- CaMnBi2 (P4/nmm), (100) surface, 9.1 Å film: r2SCAN meta-GGA (remark: not the ground state) electronic density of states near the Fermi level (within about 0.2 eV) 0.548 states/eV per atom, degree of spin polarisation around EF 17.34 %, largest on-site spin moment 3.858 μ_B
- (1 1 0) Ta3Mo3N4 surface (No. 99), 8.5 Å thick: r2SCAN+rVV10 electronic density of states near the Fermi level (within about 0.2 eV) 0.531 states/eV per atom
- Na (No. 223): r2SCAN meta-GGA electronic density of states near the Fermi level (within about 0.2 eV) 0.451 states/eV per atom
- YNi2Si2 (I4/mmm), (100) surface, 6.0 Å film: PW91 electronic density of states near the Fermi level (within about 0.2 eV) 0.694 states/eV per atom